Computed values

With HSE06 ΔSCF on r2SCAN+rVV10 geometries, we obtain for a surface Al atom (bonded to 3 O, and to Cl of the adsorbate; 0.5 Å above the adsorbate-free surface's top heavy atom) beside reacted SiMe2Cl2 (split into C2H6ClSi (on O) and Cl (on Al)) on bare alpha-Al$_{2}$O$_{3}$ (0001) (0.73 nm⁻² coverage) (remark: its lab check passed, but had no case like this; other products may be lower) a ΔE$_{B}$(Al 2p3/2) relative to the substrate line of -0.74 eV.

With r2SCAN ΔSCF on r2SCAN+rVV10 geometries, we obtain for an Al atom (in CH3Al; bonded to C, and to 3 F of the surface) of reacted AlHMe2 (split into CH3Al (on F) and CH4 (with no bond to the surface)) on fluorinated m-HfO$_{2}$($\bar{1}$11) slab with 18.3 F atoms per nm² of surface (0.76 nm⁻² coverage) (remark: not checked against measurements; the surface is metastable, as it has a lower form; other products may be lower) a core-level Al 2p3/2 binding-energy shift (relative to Al bonded to H and 2 C in gaseous AlHMe2) of 2.65 eV, an initial-state part of the Al 2p3/2 shift (relative to Al bonded to H and 2 C in gaseous AlHMe2) of 3.43 eV and a final-state (screening) part of the Al 2p3/2 shift (relative to Al bonded to H and 2 C in gaseous AlHMe2) of -0.78 eV.

With PBEsol ΔSCF on r2SCAN+rVV10 geometries, we obtain for an Al atom (in AlCl2; bonded to 2 Cl, and to 2 O of the surface) of reacted AlCl3 (split into AlCl2 (on O) and CH3Cl (with CH3 from the slab, with no bond to the surface)) on α-cristobalite SiO2(101) with 4.9 OCH3 per nm² (coverage 0.61 per nm²) (remark: not checked against measurements; other products may be lower) an Al 2p3/2 CLS relative to Al coordinated to 3 Cl in an isolated AlCl$_{3}$ molecule of -2.84 eV.

Calculations on a surface Al atom (bonded to 3 N, and to C of the adsorbate; 1.6 Å below the adsorbate-free surface's top heavy atom) beside reacted GaMe3 (split into C2H6Ga (on Al and F) and CH3 (on Al)) on AlN(0001) slab with three F adatoms per four first-layer Al atoms (1.00 nm⁻² coverage) with PBEsol ΔSCF on r2SCAN+rVV10 geometries (remark: its lab check passed, but had no case like this; the slab has an unscreened polarization field; the slab's own field lowers the top's lines by roughly 0.55 eV against the substrate's; other products may be lower) yield a ΔE$_{B}$(Al 2p3/2) relative to the substrate line of -0.87 eV.

Calculations on an Al atom (bonded to 3 C, and to O of the surface) of intact adsorbed AlEt3 on bare anatase TiO2(101) (coverage 0.86 per nm²) with r2SCAN ΔSCF on r2SCAN+rVV10 geometries (remark: not checked against measurements; at best metastable, as a reacted form is lower) yield an Al 2p3/2 BE shift vs. Al bonded to 3 C in AlEt3(g) of -1.35 eV, an initial-state part of the Al 2p3/2 shift (relative to Al bonded to 3 C in gaseous AlEt3) of 0.11 eV and a final-state (screening) part of the Al 2p3/2 shift (relative to Al bonded to 3 C in gaseous AlEt3) of -1.46 eV.

Calculations on an Al atom (bonded to 3 Cl, and to O of the surface) of intact adsorbed AlCl3 on (0001)-oriented β-Si$_{3}$N$_{4}$ with surface concentrations of 6.0 × 10¹⁴ OH/cm² and 6.0 × 10¹⁴ NH/cm² (0.67 nm⁻² coverage) with r2SCAN ΔSCF on r2SCAN+rVV10 geometries (remark: not checked against measurements; the surface is metastable, as it has a lower form; a bond of the surface opens) yield an Al 2p3/2 CLS relative to Al coordinated to 3 Cl in an isolated AlCl$_{3}$ molecule of -2.28 eV, an Al 2p3/2 BE shift, initial-state part (reference: Al bonded to 3 Cl in gas-phase AlCl$_{3}$) of -1.24 eV and a screening term in ΔE$_{B}$(Al 2p3/2) relative to Al bound to 3 Cl in AlCl$_{3}$(g) of -1.04 eV.

Calculations on an Al atom (bonded to C and 2 Cl, and to 2 Mo of the surface) of intact adsorbed AlMeCl2 on clean Mo(110) (0.89 nm⁻² coverage) with r2SCAN ΔSCF on r2SCAN+rVV10 geometries (remark: not checked against measurements; at best metastable, as a reacted form is lower) yield a core-level Al 2p3/2 binding-energy shift (relative to Al bonded to C and 2 Cl in gaseous AlMeCl2, after adding the adsorbate-free surface's work function) of -3.70 eV, an initial-state part of the Al 2p3/2 shift (relative to Al bonded to C and 2 Cl in gaseous AlMeCl2, after adding the adsorbate-free surface's work function) of -0.64 eV and a final-state (screening) part of the Al 2p3/2 shift (relative to Al bonded to C and 2 Cl in gaseous AlMeCl2, after adding the adsorbate-free surface's work function) of -3.06 eV.

Calculations on an Al atom (in C4H10Al; bonded to 2 C, and to 2 O of the surface) of the adsorbed product of the step O-H* + AlEt3 → O-AlEt2* + C2H6 on hydroxylated hexagonal La2O3(0001), with 10.0 OH per nm² (coverage 0.83 per nm²) with HSE06 ΔSCF on r2SCAN+rVV10 geometries (remark: not checked against measurements; one of several forms of this termination; the surface is metastable, as it has a lower form; the product may have lower forms; a little less sure, as it converged slowly) yield an Al 2p3/2 BE shift vs. Al bonded to 3 C in AlEt3(g) of -2.67 eV.